Computed values

We ran ωB97X-D3(BJ) on gaseous TiHCl⁺ (doublet, cation of: chlorohydridotitanium) and found that its r(Ti-H) is 1.654 Å, its r(Ti-Cl) is 2.110 Å and its Cl-Ti-H bond angle is 110 °. When the transition state for the gas-phase ligand-exchange reaction SiHCl₃ + TiCl₄ → SiCl₄ + TiHCl₃ (along the singlet reaction coordinate) is calculated with ωB97X-D3(BJ), the Ti-H distance (forming bond) is 1.84 Å and the Mayer bond order (MBO) of the Ti–H bond being formed is 0.38. When gaseous TiHF⁺ (doublet, cation of: fluorohydridotitanium) is calculated with ωB97X-D3(BJ), the r(Ti-H) is 1.656 Å, the r(Ti-F) is 1.701 Å and the F-Ti-H bond angle is 113 °. When the gas-phase ligand exchange TiCl4 + AlH3 → TiHCl3 + AlH2Cl is calculated with ωB97X-D3(BJ), the length of the new titanium–hydrogen bond in the first reaction product is 1.65 Å, the MBO of the newly formed Ti–H bond in product 1 is 0.97, the Ti Hirshfeld charge (first product) is 0.44 e, the d(Al–Cl) of the new bond in the second product is 2.10 Å, the second-product Mayer bond order for the newly created Al–Cl bond is 1.18 and the q_Hirshfeld(Al) in product 2 is 0.52 e. We ran ωB97X-D3(BJ) on gaseous TiHCl3⁻ (doublet, anion of: trichlorohydridotitanium) and found that its r(Ti-H) is 1.726 Å, its shortest Ti–Cl bond length (central atom to ligand) is 2.284 Å, its longest Ti–Cl distance from the central atom to a ligand is 2.300 Å, its smallest Cl–Ti–Cl valence angle is 107 °, its widest Cl–Ti–Cl angle is 117 ° and its minimum Cl-Ti-H angle is 101 °. When gaseous TiH(OtBu)3 is calculated with PBE0-D3(BJ), the R(Ti-H), central atom-ligand is 1.707 Å, the R(Ti-O), central atom-ligand is 1.773 Å, the partial charge on the central Ti from IAO population analysis is 1.33 e and the q(Ti) of the central atom from Bader analysis is 2.18 e.